{"formula": "ordered Hg0.25Cd0.75S", "sg": "P3m1, No. 156", "case": "in the HgZn3S4 lattice", "xc": "PBE+D3(BJ)", "calculated energy band gap [eV]": 0.9}
{"formula": "Ge5Si9", "sg": "C2, No. 5", "case": "biaxially strained by +0.8% in the (001) plane", "xc": "DFT-r2SCAN", "directionally averaged hole effective mass (harmonic mean) [m_0]": 0.190, "elastic strain energy [meV per atom]": 1.582, "average of the two in-plane principal stresses (tension taken as positive) [GPa]": 1.498}
{"formula": "ZnHg5S6", "sg": "Pm", "xc": "SevenNet-l3i5+D3(BJ) (machine-learned potential)", "volume per atom [Å3/atom]": 25}
{"formula": "Ru3ZrN4", "sg": "C2/m", "xc": "DFT (LDA)", "DOS within ~0.2 eV of EF [states/eV per atom]": 0.605}